[HSE] an O vacancy in amorphous In-Sn-Zn oxide (In:Sn:Zn = 1:1:1), 23 sampled sites that can trap electrons, Fermi level at the conduction band minimum (remark: a learned potential made the glass; not checked against measurements): site fraction with stable q = +2 = 78 %, site fraction with stable q = 0 = 22 %